Calculated properties

beta-Si3N4 (P63/m, no. 176), vacancy–Mg complex (Vac_N–Mg_Si), q = -1, point group Cs
functional: HSE06 at r2SCAN's lattice
average Mg–N bond length over 3 bonds to the defect Mg: 1.946 Å